Computed values

When Fe3CoB3 (space group No. 62) is calculated with DFT (r2SCAN), the volume is 8.4 Å³/atom.

We ran r²SCAN+rVV10 on CoNb4SiTe2Se2 (space group No. 72) and found that its calculated band gap is 0.00 eV.

We ran r²SCAN+rVV10 on HfInPo (space group P4/nmm) and found that its density is 11.22 g/cm³, its energy above competing phases is 121 meV/atom, its cohesive energy is 4.26 eV/atom and its states at Fermi level is 0.48 per eV per atom.

When Ni3BiS (space group No. 51) is calculated with r²SCAN+rVV10, the net moment is 0.00 μB/atom.

When the (112) LuCr2Zn4 surface (space group No. 139) is calculated with DFT (r2SCAN), the work function is 4.10 eV.

We ran r²SCAN+rVV10 on TeS2 (space group No. 5) and found that its shear modulus is 11 GPa and its Young's modulus is 27 GPa.

We ran hybrid DFT (HSE06) on MoTlAsS (space group No. 160) and found that its calculated band gap is 0.00 eV.

When Gd2SnO5 (space group No. 166) is calculated with r²SCAN+rVV10, the density is 8.30 g/cm³, the energy above competing phases is 222 meV/atom and the cohesive energy is 6.22 eV/atom.